beta-LiSn, (001) facet, slab thickness = 10.7 Å / r2SCAN+SOC (remark: doubtful: it includes the strain energy of another functional's geometry) / surface formation energy: 0.7 J/m²